{"compound": "GeSi2", "space_group": "C2/m, no. 12", "system": "under uniaxial strain of +3.6% in the [100] direction", "method": "DFT-LDA", "average volume per atom [Å³/atom]": 20.7}
{"compound": "ReW3O12", "space_group": "Im-3m, no. 229", "method": "DFT (PBE)", "average volume per atom [Å³/atom]": 14.0}